Computed values

A (1 0 0)-oriented surface of PtIr2Fe (#119) (3.8 Å film) was studied in BLYP (remark: doubtful: it includes the strain energy of another functional's geometry), where its surface energy equals 1.85 J/m².
The point defect Au_Sc[0] (next to 4 Au, 4 Pt and 6 Sc) in Au3PtSc4 (#47) (32-atom cell) was studied in HISS, where its density of states within about 0.4 eV of the Fermi energy equals 0.440 states/eV per atom.